Calculated properties

tetragonal Sc2RhZn intermetallic (space group P4/mmm, tetragonal); r2SCAN-L (remark: doubtful); mean Fermi velocity 3.918 10⁵ m/s
orthorhombic YPd intermetallic (space group Cmcm, orthorhombic); MS-B86bl (remark: doubtful); mean Fermi velocity 4.543 10⁵ m/s
tetragonal Zr2TiAu intermetallic (space group P4/mmm, tetragonal), using the Zr2TiCu cell parameters; LDA (remark: doubtful); mean Fermi velocity 2.909 10⁵ m/s
cubic NbAl intermetallic (space group Fd-3m, cubic), using the WAl cell parameters; HSE06 (remark: doubtful); mean Fermi velocity 6.019 10⁵ m/s
rhombohedral barium palladium germanide (BaPd2Ge) (space group R-3m, rhombohedral); LDA (remark: doubtful); mean Fermi velocity 5.652 10⁵ m/s
trigonal NiAuBi2 intermetallic (space group P-3m1, trigonal), using the NiAuSn2 cell parameters; r2SCAN+rVV10 (remark: doubtful); mean Fermi velocity 8.097 10⁵ m/s
orthorhombic AgAl3 intermetallic (space group Pmmm, orthorhombic); PBEsol (remark: doubtful); mean Fermi velocity 11.43 10⁵ m/s
tetragonal CaZrPd2 intermetallic (space group P4/mmm, tetragonal); HSE06 (remark: doubtful); mean Fermi velocity 5.455 10⁵ m/s
monoclinic TaNb3 intermetallic (space group P2/m, monoclinic), using the TaMo3 cell parameters; LDA (remark: doubtful); mean Fermi velocity 4.808 10⁵ m/s
tetragonal FePdPt2 intermetallic (space group P4/mmm, tetragonal), -1.5% uniaxial strain parallel to [110]; LAK (remark: doubtful); mean Fermi velocity 4.317 10⁵ m/s; spin polarisation near the Fermi level -53.24 %
tetragonal La2PtGa intermetallic (space group P4/mmm, tetragonal); WC; mean Fermi velocity 3.899 10⁵ m/s
tetragonal Ca2AuSn intermetallic (space group P4/mmm, tetragonal); HSE06 (remark: doubtful); mean Fermi velocity 7.109 10⁵ m/s
tetragonal Ba2AgCu intermetallic (space group P4/mmm, tetragonal); LDA (remark: doubtful); mean Fermi velocity 4.045 10⁵ m/s
rhombohedral In (space group R-3m, rhombohedral); BEEF-vdW (remark: doubtful); mean Fermi velocity 11.26 10⁵ m/s
tetragonal InGa2Al intermetallic (space group P4/mmm, tetragonal); r2SCAN (remark: doubtful); mean Fermi velocity 11.97 10⁵ m/s
tetragonal Ti2PdAg intermetallic (space group P4/mmm, tetragonal); HSE06; mean Fermi velocity 3.646 10⁵ m/s
tetragonal MgWRh2 intermetallic (space group P4/mmm, tetragonal), +4.5% biaxial strain parallel to (100); HSE06 (remark: doubtful); mean Fermi velocity 5.979 10⁵ m/s; energy relative to the unstrained cell 65.03 meV/atom
tetragonal Ca2Pd intermetallic (space group I4/mmm, tetragonal); TM; mean Fermi velocity 4.742 10⁵ m/s
SrSn2Bi (space group P4/mmm); WC (remark: doubtful); mean Fermi velocity 6.256 10⁵ m/s
tetragonal zirconium gold germanide (ZrAuGe2) (space group P4/mmm, tetragonal); LAK (remark: doubtful); mean Fermi velocity 6.442 10⁵ m/s
cubic PdAg3 intermetallic (space group Pm-3m, cubic); WC; mean Fermi velocity 9.270 10⁵ m/s
YGa (space group Cmcm); r2SCAN+rVV10 (remark: doubtful); mean Fermi velocity 2.886 10⁵ m/s
monoclinic VCu intermetallic (space group P2_1/m, monoclinic); LDA (remark: doubtful); mean Fermi velocity 2.906 10⁵ m/s
rhombohedral indium tin antimonide (InSnSb2) (space group R-3m, rhombohedral); r2SCAN; mean Fermi velocity 9.752 10⁵ m/s